First-principles data

Q: What does DFT-PBEsol give for CuAl2Se4 in I-42m?
A: The DOS near E_F (about ±0.2 eV) is 0.516 states/eV per atom, the G_H is 19.41 GPa, the E_Hill is 50.49 GPa, the stiffness matrix element C11 is 59.00 GPa, the stiffness matrix element C12 is 42.26 GPa and the stiffness matrix element C13 is 28.74 GPa.

Q: What does r²SCAN+D3(BJ)-ATM give for AuPd2In in I4/mmm?
A: The V/N is 17 A^3/atom.

Q: What does DFT-HSE06 give for Mg2Zn2S3Te in R3m?
A: The V/N is 24 A^3/atom.

Task: estimate the PET-MAD-S 1.6 (machine-learned potential) result for LiMg3Sc4Pt4 in P-1.
Answer: incompressibility 92 GPa

Task: estimate the DFT-r2SCAN result for YTlGeCl6 in P312.
Answer: directional harmonic mean hole mass ⟨1/m_h*⟩⁻¹ 2.033 m_e

Q: What does r²SCAN+D3(BJ) give for KHI2 in R-3m?
A: The directional harmonic mean hole mass ⟨1/m_h*⟩⁻¹ is 0.962 m_e.

Q: What does DFT-PBEsol give for Ga3NSb2 in Pmm2?
A: The DOS near E_F (about ±0.4 eV) is 0.234 states/eV per atom.

Task: estimate the DFT-PBEsol result for CaPdO3 in P6322.
Answer: stiffness matrix element C33 302.5 GPa, stiffness matrix element C44 49.93 GPa, ν_H 0.310, polycrystalline P-wave velocity 5.902 km/s, speed of sound (shear waves, polycrystal) 3.099 km/s and Debye temperature from elastic constants 434.6 K

Task: estimate the optPBE-vdW result for CdAs2 in I4122.
Answer: V/N 27 A^3/atom

Q: What does DFT-r2SCAN give for SnPb3S2Se2 in Cm (remark: doubtful)?
A: The electron effective mass m* is 0.24 m_e.

Task: estimate the DFT-PBEsol result for Hg2Zn2SSe3 in R3m.
Answer: stiffness matrix element C44 17.45 GPa, ν_H 0.350, polycrystalline P-wave velocity 3.517 km/s, speed of sound (shear waves, polycrystal) 1.690 km/s and Debye temperature from elastic constants 194.5 K

Task: estimate the DFT-HSE06 result for Bi2O2S in P-3m1 (-1% biaxial strain in the (0001) plane).
Answer: out-of-plane strain normal to (0001) 0.997 %